## HfCp(NMe2)3 adsorbed on a free monolayer of MoS2, coverage 0.72 per nm², intact
r2SCAN+rVV10 results
shortest nonbonded H···S distance between adsorbate H and surface S: 2.79 Å
largest Hf-C bond length change upon adsorption: -0.053 Å
largest Hf-N bond length change upon adsorption: 0.022 Å

## CH4 adsorbate on a substrate-free WS2 monolayer, coverage 0.72 per nm², intact
r2SCAN+rVV10 results
shortest nonbonded H···S distance between adsorbate H and surface S: 3.30 Å
largest C-H bond length change upon adsorption: 0.002 Å